- Cs$_{3}$K$_{3}$H$_{4}$F$_{2}$ in C2, monoclinic: r2SCAN+D3(BJ)-ATM+SOC (remark: doubtful: the cell and its end members may not have kept one structure) mixing energy relative to K$_{3}$H$_{2}$F and Cs$_{3}$H$_{2}$F in the Immm structure 24.36 meV/atom